First-principles data

L12 ZrIr3 (No. 221) / SevenNet-l3i5 (machine-learned potential) / energy of formation: -0.71 eV/atom
YLuSn (No. 129) / DFT (PBEsol) / volume: 27.0 Å³/atom